## TiSi [F-43m], at 12 GPa
r2SCAN results
remark: doubtful: the gap is so narrow that the bands may be crossed or inverted
computed min. direct gap: 0.069 eV